Q: What does DFT (r2SCAN) give for ordered Mg0.25Cd0.25Zn0.25Hg0.25S [Pmm2]?
A: The conduction-band effective mass is 0.18 m_0.